First-principles data

Calculations on a surface Hf atom (bonded to 6 O; 0.8 Å below the adsorbate-free surface's top heavy atom) beside intact adsorbed SiMe2(NMe2)2 on bare monoclinic HfO2(001) (coverage 0.95 per nm²) with PBEsol ΔSCF on r²SCAN+rVV10 geometries (remark: its lab check passed, but had no case like this; the surface is metastable, as it has a lower form; its calibration, in a metal, may not carry over; a bond of the surface opens; less sure for a transition metal in a compound) yield an E_B(Hf 4f7/2) (adsorbate-free surface E_vac = 0, calibrated to one experimental line) of 21.49 eV.